First-principles data

With RPBE//r2SCAN+rVV10, we obtain for the etch step (*Ge)(*GeH)2GeH + HCl(g) → (*Ge)(*GeH)GeHCl + *GeH2 (HCl breaking the Ge-Ge chain bond) on H/Ge(110) at a coverage of one H on every top-layer Ge atom (lateral cell size: 1.36 nm²) (remark: not checked against measurements) an adsorption energy before reaction (negative if bound) of 0.04 eV and a reaction energy (from the separated reactants to the product) of 0.97 eV. Calculations on the etch step (*Ge)(*Si)GeCl2 + Cl2(g) → (*Si)GeCl3 + *GeCl (Cl2 breaking the Ge-Ge back bond; once the site has reacted with 1 Cl2) on Cl-terminated Si0.5Ge0.5(100)-(2×1) with one Cl per dimer atom (at the Ge that starts bonded to Cl at 2.18, Cl at 2.27, Si at 2.44 and Ge at 2.52 Å, whose 2.52 Å bond breaks, 1.22 nm² cell) with RPBE//r2SCAN+rVV10 (remark: not checked against measurements; includes the strain of a crowded layer; one random arrangement of the alloy) yield an adsorption energy before reaction (negative if bound) of 0.48 eV and a reaction energy (from the separated reactants to the product) of -0.56 eV. With r2SCAN+rVV10, we obtain for the reaction (O)2Sn(NMe2)2* + H2O → (O)2Sn(NMe2)(OH)* + HNMe2 (co-reactant's ligand exchange; following O-H* + Sn(NMe2)4 → O-Sn(NMe2)3* + HNMe2 and then O-H* + O-Sn(NMe2)3* → (O)2Sn(NMe2)2* + HNMe2; the grafted Sn is bonded to two O of the surface) on hydroxylated rutile SnO2(110), with 4.7 terminal OH and 4.7 bridging OH per nm² (1.29 nm² cell) (remark: not checked against measurements; sensitive to the slab's thickness; the starting fragment isn't quite the equation's) an adsorption energy before reaction (negative if bound) of -0.88 eV, a reaction energy (from the separated reactants to the separated products) of -0.15 eV, a reaction energy (from the separated reactants to the separated products, at the best site found) of -0.22 eV, a reaction energy (from the separated reactants to the adsorbed products, before desorption) of -1.19 eV and a desorption energy of the gaseous product of 1.04 eV. With ωB97M-V//r2SCAN+rVV10 with a CCSD(T) cluster correction, we obtain for the etch step (*O)SiF3 + CH3F(g) → *OCH3 + SiF4(g) (CH3F breaking the last Si-O back bond; once the site has reacted with 2 HF) on α-cristobalite SiO2(101) with an F coverage of 4.9 nm⁻² (in-plane supercell area: 1.63 nm2) (remark: not checked against measurements) an adsorption energy before reaction (negative if bound) of -0.41 eV, a reaction energy (from the separated reactants to the separated products) of -0.28 eV, a reaction energy (from the separated reactants to the adsorbed products, before desorption) of -0.47 eV and a desorption energy of the gaseous product of 0.19 eV. Calculations on the reaction Si-H* + Hf(OMe)4 → Si-Hf(OMe)3* + MeOH (ligand exchange on a hydrogen-ended surface) on 2×1-reconstructed Si(100) with each dimer atom terminated by one H (1.18 nm² simulation cell) with rev-vdW-DF2//r2SCAN+rVV10 (remark: not checked against measurements) yield an adsorption energy before reaction (negative if bound) of -0.43 eV, a reaction energy (from the separated reactants to the separated products) of 0.72 eV, a reaction energy (from the separated reactants to the adsorbed products, before desorption) of -0.02 eV and a desorption energy of the gaseous product of 0.74 eV. With HSE06-D3(BJ)//r2SCAN+rVV10, we obtain for the reaction N-H* + ZnEt2 → N-ZnEt* + C2H6 (first ligand exchange) on β-Si3N4(0001) with 6.0 NH2 and 6.0 NH per nm² (1.50 nm² cell) (remark: not checked against measurements) an adsorption energy before reaction (negative if bound) of -0.77 eV, a reaction energy (from the separated reactants to the separated products) of -0.99 eV, a reaction energy (from the separated reactants to the separated products, at the best site found) of -1.36 eV, a reaction energy (from the separated reactants to the adsorbed products, before desorption) of -1.25 eV and a desorption energy of the gaseous product of 0.26 eV. Calculations on the reaction Si2H6(g) → Si2H5* + H* (dissociative adsorption) at the two atoms of one dimer (bare Si and bare Si) on adsorbate-free Si(001)-2×1 with one Sn atom on the nearest crystallographically similar top site not bonded to the site (2.36 nm² simulation cell) with HSE06-D3(BJ)//r2SCAN+rVV10 (remark: not checked against measurements) yield an adsorption energy before reaction (negative if bound) of -0.83 eV and a reaction energy (from the separated reactants to the product) of -2.64 eV. Calculations on the reaction Si2H6(g) → SiH3* + SiH3* (dissociative adsorption; SiH3 goes to the As atom and SiH3 to the Si atom) at the two atoms of one dimer (bare Si and bare As) on otherwise hydrogen-covered silicon (001)-(2×1) surface (2.36 nm² simulation cell) with r2SCAN+rVV10 (remark: not checked against measurements) yield an adsorption energy before reaction (negative if bound) of -0.35 eV and a reaction energy (from the separated reactants to the product) of -0.58 eV. With r2SCAN+rVV10, we obtain for the reaction O-H* + WF6 → O-WF5* + HF (first ligand exchange) on hydroxylated monoclinic HfO2(-111) with 2.3 terminal and 2.3 bridging OH/nm² (1.31 nm² simulation cell) (remark: not checked against measurements; other bonds change too) an adsorption energy before reaction (negative if bound) of -2.84 eV, a reaction energy (from the separated reactants to the separated products) of -2.16 eV and a reaction energy (from the separated reactants to the adsorbed products, before desorption) of -2.18 eV. With rev-vdW-DF2//r2SCAN+rVV10, we obtain for the reaction CH3(g) + H* → CH4(g) (abstraction by a radical) at a surface Al atom on H-covered AlN(0001) (H on three top atoms in four, 1.00 nm² cell) (remark: not checked against measurements) an adsorption energy before reaction (negative if bound) of -1.03 eV, a reaction energy (from the separated reactants to the separated products) of -1.11 eV, a reaction energy (from the separated reactants to the adsorbed products, before desorption) of -1.56 eV and a desorption energy of the gaseous product of 0.46 eV. Calculations on the reaction In(CH3)3(g) + H* → In(CH3)2* + CH4(g) (exchange with a surface group; the molecule's C atom bonds to the surface group's H atom, and the rest of the molecule stays on the surface) at a surface N adatom on H-covered 2×2 InN(0001) with adsorbed N adatoms (1.30 nm² simulation cell) with r2SCAN+rVV10 (remark: not checked against measurements) yield an adsorption energy before reaction (negative if bound) of -0.82 eV, a reaction energy (from the separated reactants to the separated products) of -0.85 eV, a reaction energy (from the separated reactants to the adsorbed products, before desorption) of -1.10 eV and a desorption energy of the gaseous product of 0.25 eV. With HSE06-D3(BJ)//r2SCAN+rVV10, we obtain for the reaction C3H8(g) → CH(CH3)2* + H* (dissociative adsorption; CH(CH3)2 goes to the Ga atom and H to the N atom) at two bonded surface atoms (bare Ga and bare N) on clean GaN(10-10) (1.32 nm² cell) (remark: not checked against measurements) an adsorption energy before reaction (negative if bound) of -0.58 eV and a reaction energy (from the separated reactants to the product) of -1.87 eV.